CuK$_2$Sb (Cmcm, #63)
functional: DFT-PBE
volume: 33 Å³ per atom